Simulation summary

formula, space group, system, method, remark, result
Ni8In2Bi, No. 123, -, HSE06 hybrid DFT, -, D(E) averaged from about 0.4 eV below to about 0.4 eV above EF 0.527 states/eV per atom
NbPt3, -, "(100) film, about 9 Å thick", WC, -, electron work function 4.9 eV
CuPN2, No. 122, "Al_Cu center, site fraction 1/8", TASK, -, calculated largest eigenvalue gap in the neighborhood of the Fermi level 1.349 eV; calculated energy gap between occupied and unoccupied states 0.000 eV
LuY2FeCo8, No. 160, -, SevenNet-0 (machine-learned potential), -, bulk modulus B 103 GPa
VPt3, No. 194, "(0001) face, 6.7 Å thick film", PBEsol+DMFT, -, largest screened d-shell local moment in the paramagnetic phase 0.598 μ_B; largest instantaneous d-shell magnetic moment 2.035 μ_B; quasiparticle mass renormalization 1.389
Sc5In3N8, No. 65, -, LC-ωPBE, -, calculated largest eigenvalue gap in the neighborhood of the Fermi level 6.699 eV; calculated energy gap between occupied and unoccupied states 6.699 eV
InGa7, I4/mmm, -, r2SCAN+D3(BJ), -, cell volume per atom 19 Å³ per atom
Mg4HfSnO8, F-43m, "Sb substituting for Sn, 1 in 4", HSE06 hybrid DFT, -, calculated largest eigenvalue gap in the neighborhood of the Fermi level 2.768 eV; calculated energy gap between occupied and unoccupied states 0.822 eV; net spin magnetisation per cell 1 μ_B; maximum local spin moment 0.262 μ_B
RbNa2Au3BiSb, No. 160, -, r2SCAN meta-GGA, -, E_f -0.4 eV atom⁻¹
Ti2IrGe2, No. 128, -, r2SCAN meta-GGA, -, D(E) averaged from about 0.4 eV below to about 0.4 eV above EF 0.638 states/eV per atom
Rb3SbF6, No. 146, "Zn_Sb center, site fraction 1/4", PET-OMat-S (machine-learned potential), -, substitution energy 0.8 eV
Mg3S2Se, Immm, -, MACE-MPA-0 (machine-learned potential), -, cell volume per atom 19 Å³ per atom
PtNi5, P4/mmm, "(110) surface, 5.5 Å film", DFT (PBEsol), -, D(E) averaged from about 0.2 eV below to about 0.2 eV above EF 1.750 states/eV per atom; spin polarization near EF -60.86 %; maximum local spin moment 0.778 μ_B
Ti3CrN4, Pmmm, "W substituting for Ti (site 2 of 2), 1 in 12", DFT (PBEsol), -, substitution energy 3.6 eV
Y7RuI12, No. 148, "Br_I center (site 1 of 2), site fraction 1/24", rMS-RPBEl, doubtful: it includes the strain energy of another functional's geometry, substitution energy -0.5 eV
Rb2CuTaSe4, Fddd, "(010) surface, 13.8 Å film", HSE06 hybrid DFT, -, calculated band-gap energy 2.4 eV